Computed values

I4̄2d silver gallium telluride (110) on top of P2₁3 iron monosilicide (110) / r2SCAN+rVV10 / ideal work of separation 1.76 J/m² / minimum interfacial distance 2.38 Å / interface dipole barrier -0.820 eV